Computed values

Q: What does ωB97X-D3(BJ) give for the gas-phase reaction Hf(MeCp)2(CH3)2 + Si(O)(OSiH3)2 → Hf(OSi(OSiH3)2(cyclo[C(CH3)CHCHCHCH]))(MeCp)(CH3)2 (second reactant: a molecular model of a silanone, which is an Si=O; surface modeled: silica)?
A: The Δ‡S at 298 K and 1 bar (singlet PES, referenced to separated reactants) is -243.8 J/(mol K) and the ZPVE term in the enthalpy barrier for the singlet channel with respect to infinitely separated reactants is 12.4 kJ/mol.

Task: estimate the ωB97X-D3(BJ) result for the gas-phase proton-transfer reaction SiF4 + CH3C(O)OH → SiF3OC(CH3)(O) + HF.
Answer: Δ‡S at 298 K and 1 bar (singlet PES, referenced to separated reactants) -160.0 J/(mol K) and ZPVE term in the enthalpy barrier for the singlet channel with respect to infinitely separated reactants -0.4 kJ/mol

Q: What does ωB97X-D3(BJ) give for the metathesis reaction BCl2CH2CH3 + Zn(C2H5)2 → BCl(CH2CH3)2 + Zn(C2H5)Cl in the gas phase?
A: The Δ‡S at 298 K and 1 bar (singlet PES, referenced to separated reactants) is -195.4 J/(mol K) and the ZPVE term in the enthalpy barrier for the singlet channel with respect to infinitely separated reactants is 3.7 kJ/mol.

Q: What does ωB97X-D3(BJ) give for the gas-phase reaction Si(CH3)3(NHSi(CH3)3) + Si(NH2)(OSiH3)3 → Si(CH3)3(NH2) + Si(CH3)3(NHSi(OSiH3)3) (second reactant: a molecular model of an amino group on oxide; surface modeled: silicon oxynitride)?
A: The Δ‡S at 298 K and 1 bar (singlet PES, referenced to separated reactants) is -295.1 J/(mol K) and the ZPVE term in the enthalpy barrier for the singlet channel with respect to infinitely separated reactants is 22.1 kJ/mol.

Q: What does ωB97X-D3(BJ) give for the gas-phase silylation MoHCp(CO)3 + SiH4 → MoH(SiH3)(CO)3 + CpH?
A: The Δ‡S at 298 K and 1 bar (singlet PES, referenced to separated reactants) is -141.0 J/(mol K) and the ZPVE term in the enthalpy barrier for the singlet channel with respect to infinitely separated reactants is -0.1 kJ/mol.

Task: estimate the ωB97X-D3(BJ) result for the gas-phase proton-transfer reaction GeH2Cl2 + H2 → GeH3Cl + HCl.
Answer: Δ‡S at 298 K and 1 bar (singlet PES, referenced to separated reactants) -110.8 J/(mol K) and ZPVE term in the enthalpy barrier for the singlet channel with respect to infinitely separated reactants 9.6 kJ/mol

Task: estimate the ωB97X-D3(BJ) result for the gas-phase protolysis Ti(OH)2I2 + H2O → Ti(OH)3I + HI.
Answer: Δ‡S at 298 K and 1 bar (singlet PES, referenced to separated reactants) -148.1 J/(mol K) and ZPVE term in the enthalpy barrier for the singlet channel with respect to infinitely separated reactants -6.9 kJ/mol

Task: estimate the ωB97X-D3(BJ) result for the gas-phase protolysis Mo((CH3)3CN)2(N(CH3)2)2 + N2H4 → Mo((CH3)3CN)2(N(CH3)2)(NH2NH) + HN(CH3)2.
Answer: Δ‡S at 298 K and 1 bar (singlet PES, referenced to separated reactants) -206.3 J/(mol K) and ZPVE term in the enthalpy barrier for the singlet channel with respect to infinitely separated reactants -1.1 kJ/mol

Q: What does ωB97X-D3(BJ) give for the gas-phase proton-transfer reaction GaF2I + HI → GaFI2 + HF?
A: The Δ‡S at 298 K and 1 bar (singlet PES, referenced to separated reactants) is -140.5 J/(mol K) and the ZPVE term in the enthalpy barrier for the singlet channel with respect to infinitely separated reactants is 0.6 kJ/mol.

Task: estimate the ωB97X-D3(BJ) result for the gas-phase oxygen transfer Rh(acac)(cod) + N2O → RhO(acac)(cod) + N2 (acac: acetylacetonate, cod: 1,5-cyclooctadiene).
Answer: S(TS) − S(separated reactants) at 298 K and 1 bar on the triplet path -133.3 J/(mol K) and zero-point energy contribution to the activation enthalpy relative to the separated reactants on the triplet pathway -6.7 kJ/mol

Task: estimate the ωB97X-D3(BJ) result for the gas-phase proton-transfer reaction MoCl2I3 + HI → MoClI4 + HCl.
Answer: ΔS‡ (298 K, 1 bar, doublet path, vs. separated reactants) -161.4 J/(mol K) and ΔZPE‡ (doublet, relative to separated reactants) -2.6 kJ/mol

Q: What does ωB97X-D3(BJ) give for the oxidative addition PtCl2(CO)2(g) + HF(g) → PtHCl2F(CO)2(g)?
A: The Δ‡S at 298 K and 1 bar (singlet PES, referenced to separated reactants) is -126.4 J/(mol K) and the ZPVE term in the enthalpy barrier for the singlet channel with respect to infinitely separated reactants is -3.5 kJ/mol.